First-principles data

TaZnGaGe (I-4m2) was studied in HSE, where its volume per atom equals 15.7 Å³ per atom.
Within r²SCAN, BaTiAs2O8 (C2/m) is found to have an enthalpy of formation of -2.29 eV atom⁻¹.
Within PBEsol+DMFT, ScCo2In (Cmmm) is found to have a calculated energy band gap of 0.00 eV.
MgCdZn2Te4 (R3m) was studied in HSE, where its calculated lowest direct bandgap equals 1.859 eV.
K6Cu2IBr3 (C2) was studied in PET-MAD-S 1.6 (machine-learned potential), where its frequency of the lowest Γ-point optical mode (negative values denote imaginary frequencies) equals 40.68 cm-1.
Within r²SCAN, Sr3VAsO8 (R3m) (remark: doubtful: the cell and its end members may not have kept one structure) is found to have a mixing enthalpy with respect to R-3m Sr3V2O8 and R-3m Sr3As2O8 of -0.174 meV per atom.
Within PET-MAD-S 1.6 (machine-learned potential), Ba3In2As4 (C2/m) is found to have a frequency of the lowest Γ-point optical mode (negative values denote imaginary frequencies) of 49.89 cm-1.
Within LDA, ZrCuSiP (P4/nmm) is found to have a volume per atom of 14.6 Å³ per atom.
PbGe3Si (Imm2) was studied in GGA-PBEsol, where its electronic density of states near the Fermi level (within about 0.2 eV) equals 0.112 states/eV per atom, its VRH shear modulus G equals 29.89 GPa, its Young's modulus (Voigt–Reuss–Hill average) equals 76.44 GPa, its VRH Poisson's ratio equals 0.279, its polycrystalline P-wave velocity equals 4.050 km s⁻¹ and its aggregate shear-wave velocity VS equals 2.244 km s⁻¹.
CaInAuAl (Cmc21) was studied in rev-vdW-DF2, where its electronic density of states near the Fermi level (within about 0.2 eV) equals 0.345 states/eV per atom.
LaGa2Al2 (Fmmm) was studied in rev-vdW-DF2, where its electronic density of states near the Fermi level (within about 0.4 eV) equals 0.442 states/eV per atom.
Within r²SCAN, MgPtTe (F-43m) is found to have an electronic density of states near the Fermi level (within about 0.2 eV) of 0.147 states/eV per atom, a directionally averaged bare plasma frequency of 2.501 eV and an orientation-averaged ρλ product of 48.63 10⁻¹⁶ Ω m².
Within SevenNet-0 (machine-learned potential), MgCdPbSiPAs3 (P1) is found to have an enthalpy of formation of -0.13 eV atom⁻¹.
Within HSE, Ti3MoRu2 (P4/mmm) is found to have an electronic density of states near the Fermi level (within about 0.2 eV) of 0.523 states/eV per atom, a VRH shear modulus G of 89.23 GPa, a Young's modulus (Voigt–Reuss–Hill average) of 236.2 GPa, an elastic stiffness c11 of 371.0 GPa, an elastic stiffness c12 of 176.9 GPa and an elastic stiffness c13 of 127.8 GPa.
Within vdW-DF3-opt1, KHI2 (I4/mcm) ((001) plane strained biaxially by +1.5%) is found to have a volume per atom of 32.8 Å³ per atom.
ScNaSe2 (R3m) was studied in optB88-vdW, where its volume per atom equals 25.8 Å³ per atom.